Computed values

Crystal & System & Functional & Remark & Result \\
\hline
the reaction RhCl* → Rh* + Cl* on Rh(211) & - & r2SCAN+rVV10//rev-vdW-DF2 & this method puts whole depositions too far uphill; the slab's lower magnetic state isn't used & ΔrE for separately adsorbed species 0.00 eV \\
Ruddlesden-Popper Ba2SnO4 & stress-free, space group I4/mmm, the ideal Ruddlesden-Popper cell's axes a ≤ b & DFT-PBEsol & not checked against measurements & ⟨B–X–B⟩ angle (B = octahedral cation, X = bridging anion) 180.0 deg \\
Si44N62H26 model of a-SiN:H with 20% hydrogen content & reaction Si-N + H2 → Si-H + H-N of one molecule with one Si-N bond, at one 1.78 Å bond picked for a low product, with the attacked Si bonded to 4 N, and the leaving N to 3 Si at angles of 124° and 124° to the bond, in the product & r2SCAN+rVV10 & the glass is a bond-switching model & Bader atomic charge Q of the attacked silicon centre 2.96 e; q_Bader(leaving N) -1.96 e; AIM charge on the attacking hydrogen atom from the reactant molecule -0.65 e; net Bader charge on the transferring H 0.42 e \\
CCHCHCHC* → CCHCCHC* + H* on Ni(111) & - & rev-vdW-DF2 & - & transition-state C–H bond length for the bond being broken 1.69 angstrom; rigid-slab imaginary frequency at the first-order saddle point, given as a positive number 826 cm⁻¹; net Bader charge on the adsorbate in the activated complex -1.09 e; change in forward activation energy on including zero-point energy -0.18 eV \\